r²SCAN+rVV10 with HSE06 band edges predicts that hexagonal BN (0001)/ScAlN2 (010) [wurtzite (10-10)] has a valence offset (film less substrate) of -1.86 eV and a conduction offset (film less substrate) of -0.558 eV.
r²SCAN+rVV10 with HSE06 band edges gives SnS2 (0001)/InF3 (0001) a valence offset (film less substrate) of 3.41 eV and a conduction offset (film less substrate) of -0.744 eV.